| compound | symmetry | case | theory | remark | result |
|---|---|---|---|---|---|
| Ru3PdAl4 | Pmmm | neutral Pd-on-Al antisite (next to 6 Al, 2 Pd and 6 Ru), 32-atom cell | DFT (r2SCAN) | - | avg. 1NN radial relaxation around the defect (+ outward, − inward) 0.007 angstrom; maximum atomic displacement in the host lattice 0.073 angstrom |
| hexagonal Zr4InSiC2 | No. 187 | Si_In^0 center, cell size N_atoms = 32 | DFT (r2SCAN) | - | avg. 1NN radial relaxation around the defect (+ outward, − inward) -0.031 angstrom; maximum atomic displacement in the host lattice 0.068 angstrom |
| Ni3InSnS2 | R-3m | neutral In vacancy, 28-atom cell | DFT (r2SCAN) | - | avg. 1NN radial relaxation around the defect (+ outward, − inward) 0.098 angstrom; maximum atomic displacement in the host lattice 0.105 angstrom |
| WCoNi2 | I-4m2 | neutral Ni vacancy (site 1 of 2), 32-atom cell | DFT (r2SCAN) | - | avg. 1NN radial relaxation around the defect (+ outward, − inward) -0.035 angstrom; maximum atomic displacement in the host lattice 0.059 angstrom |
| hexagonal TaNbW2S8 | No. 187 | v_Ta^0 center, cell size N_atoms = 48 | r2SCAN+D3(BJ) | - | avg. 1NN radial relaxation around the defect (+ outward, − inward) 0.038 angstrom; maximum atomic displacement in the host lattice 0.078 angstrom |
| tetragonal Ba2IrCuO6 | No. 87 | v_Ba^0 center, cell size N_atoms = 30 | DFT (r2SCAN) | not the ground state; doubtful | avg. 1NN radial relaxation around the defect (+ outward, − inward) 0.034 angstrom; maximum atomic displacement in the host lattice 0.334 angstrom |
| orthorhombic K2SiAs2 | No. 72 | v_Si^0 center, cell size N_atoms = 30 | DFT (r2SCAN) | - | avg. 1NN radial relaxation around the defect (+ outward, − inward) -0.321 angstrom; maximum atomic displacement in the host lattice 0.495 angstrom |
| rhombohedral SrGeF6 | No. 148 | v_Sr^0 center, cell size N_atoms = 32 | DFT (r2SCAN) | - | avg. 1NN radial relaxation around the defect (+ outward, − inward) 0.027 angstrom; maximum atomic displacement in the host lattice 0.060 angstrom |
| monoclinic Ge2Sb4STe7 | No. 8 | v_Sb^0 center (site 1 of 4), cell size N_atoms = 42 | rVV10 | - | avg. 1NN radial relaxation around the defect (+ outward, − inward) -0.042 angstrom; maximum atomic displacement in the host lattice 0.178 angstrom |
| triclinic Ag2Te2Se | No. 2 | v_Te^0 center (3-fold site), cell size N_atoms = 30 | DFT-PBEsol | - | avg. 1NN radial relaxation around the defect (+ outward, − inward) -0.090 angstrom; maximum atomic displacement in the host lattice 0.482 angstrom |
| tetragonal Cd3Zn2Te5 | No. 119 | v_Cd^0 center (site 1 of 2), cell size N_atoms = 30 | DFT (r2SCAN) | - | avg. 1NN radial relaxation around the defect (+ outward, − inward) -0.206 angstrom; maximum atomic displacement in the host lattice 0.207 angstrom |
| tetragonal FePt4Ni4 | No. 139 | Fe_Ni^0 center, cell size N_atoms = 27 | DFT (r2SCAN) | - | avg. 1NN radial relaxation around the defect (+ outward, − inward) 0.003 angstrom; maximum atomic displacement in the host lattice 0.067 angstrom |
| PdNi3N | Cm | neutral Ni vacancy (site 2 of 4), 30-atom cell | DFT (r2SCAN) | - | avg. 1NN radial relaxation around the defect (+ outward, − inward) 0.121 angstrom; maximum atomic displacement in the host lattice 0.162 angstrom |
| cubic HfMoCr4 | No. 216 | v_Mo^0 center, cell size N_atoms = 24 | DFT (r2SCAN) | - | avg. 1NN radial relaxation around the defect (+ outward, − inward) -0.005 angstrom; maximum atomic displacement in the host lattice 0.113 angstrom |
| trigonal BaLaPd2As2 | No. 164 | v_La^0 center, cell size N_atoms = 24 | DFT (r2SCAN) | - | avg. 1NN radial relaxation around the defect (+ outward, − inward) -0.013 angstrom; maximum atomic displacement in the host lattice 0.039 angstrom |
| orthorhombic Sr4HfCoO8 | No. 65 | v_Sr^0 center (site 1 of 2), cell size N_atoms = 28 | DFT (r2SCAN) | - | avg. 1NN radial relaxation around the defect (+ outward, − inward) 0.126 angstrom; maximum atomic displacement in the host lattice 0.239 angstrom |
| Hf2Ta3Mo3C8 | P1 | neutral Mo-on-Ta antisite (site 2 of 3), 32-atom cell | DFT (r2SCAN) | - | avg. 1NN radial relaxation around the defect (+ outward, − inward) 0.011 angstrom |
| tetragonal SrLa3Au4 | No. 123 | v_La^0 center (site 3 of 3), cell size N_atoms = 32 | DFT (r2SCAN) | - | avg. 1NN radial relaxation around the defect (+ outward, − inward) 0.222 angstrom; maximum atomic displacement in the host lattice 0.288 angstrom |
| monoclinic PdSnSe3 | No. 12 | v_Pd^0 center, cell size N_atoms = 30 | r2SCAN+rVV10 | - | avg. 1NN radial relaxation around the defect (+ outward, − inward) -0.098 angstrom; maximum atomic displacement in the host lattice 0.150 angstrom |
| B2 ScIr | Pm-3m | neutral Ir vacancy, 32-atom cell | DFT (r2SCAN) | - | avg. 1NN radial relaxation around the defect (+ outward, − inward) -0.054 angstrom; maximum atomic displacement in the host lattice 0.054 angstrom |
| orthorhombic In2GaAl3Sb6 | No. 25 | Ga_In^0 center, cell size N_atoms = 48 | hybrid DFT (HSE06) | - | avg. 1NN radial relaxation around the defect (+ outward, − inward) -0.128 angstrom; maximum atomic displacement in the host lattice 0.131 angstrom |
| In7P6Sb | P1 | neutral P vacancy (site 6 of 6), 28-atom cell | DFT (r2SCAN) | - | avg. 1NN radial relaxation around the defect (+ outward, − inward) -0.169 angstrom; maximum atomic displacement in the host lattice 0.587 angstrom |
| monoclinic Sr2AlBiO6 | No. 14 | v_Bi^0 center, cell size N_atoms = 40 | hybrid DFT (HSE06) | - | avg. 1NN radial relaxation around the defect (+ outward, − inward) 0.177 angstrom; maximum atomic displacement in the host lattice 0.355 angstrom |
| rhombohedral NaSr2InBr6 | No. 146 | v_Sr^0 center (site 1 of 2), cell size N_atoms = 30 | hybrid DFT (HSE06) | - | avg. 1NN radial relaxation around the defect (+ outward, − inward) 0.191 angstrom; maximum atomic displacement in the host lattice 0.755 angstrom |
| trigonal YAuIn | No. 157 | v_Au^0 center (next to 6 In and 3 Y), cell size N_atoms = 27 | DFT (r2SCAN) | - | avg. 1NN radial relaxation around the defect (+ outward, − inward) -0.097 angstrom; maximum atomic displacement in the host lattice 0.261 angstrom |
| MnPtPd2 | P4/mmm | neutral Pt vacancy, 32-atom cell | DFT-PBEsol | - | avg. 1NN radial relaxation around the defect (+ outward, − inward) -0.033 angstrom; maximum atomic displacement in the host lattice 0.040 angstrom |
| SrMg4Ge3 | P4/mmm | neutral Ge vacancy (8-fold site), 32-atom cell | DFT (r2SCAN) | - | avg. 1NN radial relaxation around the defect (+ outward, − inward) -0.044 angstrom; maximum atomic displacement in the host lattice 0.045 angstrom |
| monoclinic Ga6NP3As2 | No. 6 | Ga_As^0 center (site 1 of 2), cell size N_atoms = 24 | DFT (r2SCAN) | - | avg. 1NN radial relaxation around the defect (+ outward, − inward) 0.029 angstrom; maximum atomic displacement in the host lattice 0.066 angstrom |
| tetragonal Ru2FeAl | No. 123 | v_Fe^0 center, cell size N_atoms = 32 | DFT (r2SCAN) | - | avg. 1NN radial relaxation around the defect (+ outward, − inward) -0.004 angstrom; maximum atomic displacement in the host lattice 0.044 angstrom |
| rhombohedral Al7As3Sb4 | No. 160 | Sb_As^0 center (site 2 of 3), cell size N_atoms = 42 | DFT (r2SCAN) | - | avg. 1NN radial relaxation around the defect (+ outward, − inward) 0.138 angstrom; maximum atomic displacement in the host lattice 0.141 angstrom |
| tetragonal Fe2Pt2PdNi3 | No. 99 | v_Fe^0 center (next to 4 Ni, 4 Pd and 4 Pt), cell size N_atoms = 32 | DFT-PBEsol | - | avg. 1NN radial relaxation around the defect (+ outward, − inward) 0.002 angstrom; maximum atomic displacement in the host lattice 0.033 angstrom |
| tetragonal Rb2PtH4 | No. 136 | v_Rb^0 center, cell size N_atoms = 56 | DFT (r2SCAN) | - | avg. 1NN radial relaxation around the defect (+ outward, − inward) 0.124 angstrom; maximum atomic displacement in the host lattice 0.165 angstrom |